* Si4C3Ge (space group Pmm2), at 4 GPa: rev-vdW-DF2 largest Si–ligand distance in the first coordination shell 2.425 angstrom, relative change in volume ΔV/V0 -4.960 %
* TaGeSi (space group Fdd2), +1.5% uniaxial strain along [100]: r²SCAN largest Si–ligand distance in the first coordination shell 3.310 angstrom, avg. transverse strain εT -0.324 %
* ZrTaSiGe (space group Pmmm), at 4 GPa: GGA-PBE largest Si–ligand distance in the first coordination shell 2.689 angstrom, relative change in volume ΔV/V0 -2.764 %
* TaTi2VSi4 (space group Pmm2): GGA-PBEsol largest Si–ligand distance in the first coordination shell 2.986 angstrom